1. tetragonal MgPd4Pt4 (space group I4/mmm): AM05 theoretical electronic band gap 0.00 eV
2. trigonal Ge4S5Te3 (space group P3m1): rev-vdW-DF2 theoretical electronic band gap 0.00 eV
3. orthorhombic Ti5In3 (space group Cmmm): r2SCAN+SOC theoretical electronic band gap 0.00 eV
4. tetragonal KGaPbS4 (space group I-4): DD-r2SCANH theoretical electronic band gap 3.08 eV
5. Mg6Te5Se (space group C2/m), +1.2% shear strain between [001] and [010]: DFT (LDA) theoretical electronic band gap 0.19 eV
6. rhombohedral ScAgSe2 (space group R-3m): TASK theoretical electronic band gap 1.77 eV
7. cubic LiScRhSb (space group F-43m): HISS theoretical electronic band gap 1.21 eV
8. CO2-III (space group Cmce): vdW-DF3-opt2 theoretical electronic band gap 6.39 eV
9. TaNb4W5 (space group P4/mmm): DFT-HSE06 theoretical electronic band gap 0.00 eV
10. hexagonal CsScTe2 (space group P63/mmc): DFT-HSE06 theoretical electronic band gap 1.64 eV
11. tetragonal PbMn4Se2Te3 (space group I-4m2), lattice parameters set to PbCd4Se2Te3 values: PBEsol+DMFT theoretical electronic band gap 1.61 eV
12. triclinic Mg4TiSnO8 (space group P-1), -1.5% biaxial strain parallel to (001), zero out-of-plane strain: DFT (LDA) theoretical electronic band gap 2.55 eV
13. cubic Li9NSe3 (space group Pm-3m): HSEsol theoretical electronic band gap 3.12 eV
14. orthorhombic Fe2CoAl2Ga2 (space group Fmmm): DFT-HSE06 theoretical electronic band gap 0.00 eV
15. tetragonal Co3AgAl4 (space group P4/mmm), under 6 GPa pressure: HSE12s theoretical electronic band gap 0.00 eV
16. trigonal Ba3SSe2 (space group P-3m1), +2% biaxial strain parallel to (11-20), zero out-of-plane strain: DFT-HSE06 theoretical electronic band gap 2.92 eV
17. monoclinic BaSr3Pt4Te4 (space group C2/m), uniaxial [010] strain of +1%: DFT-HSE06 theoretical electronic band gap 0.00 eV
18. tetragonal CuInOTe (space group P4/nmm): DFT-r2SCAN theoretical electronic band gap 0.00 eV
19. La2Pd2O7 (space group Fd-3m), on the lattice of La2Ni2O7: r2SCAN+rVV10 theoretical electronic band gap 0.94 eV
20. tetragonal Ti2FeCu9 (space group P4/mmm): optB88-vdW theoretical electronic band gap 0.00 eV
21. Hf3Se4Te2 (space group C2/m), at 0.5 GPa: HSE06+D3(BJ) theoretical electronic band gap 0.41 eV
22. hexagonal PtNi3Si2 (space group P-6m2): HSE12 theoretical electronic band gap 0.00 eV
23. trigonal Pt3SSe5 (space group P31m), uniaxial [11-20] strain of +1%: rev-vdW-DF2 theoretical electronic band gap 0.00 eV
24. Ni3Pd2Al (space group C2/m), on the lattice of Ni3Cu2Al: DFT-HSE06 theoretical electronic band gap 0.00 eV